The reaction Cl* + H* → HCl(g) (recombinative desorption) at two bonded surface atoms (Al-Cl and Sb-H) on otherwise clean AlSb(110) (1.61 nm² cell) was studied in r²SCAN+rVV10, where its d(Cl–H) at the TS (bond formed) equals 1.53 Å, its R(Sb-H) in the transition-state geometry, bond broken equals 2.09 Å, its R(Al-Cl) in the transition-state geometry, bond broken equals 2.37 Å and its lower limit of the transition-state imaginary frequency equals 499 cm⁻¹.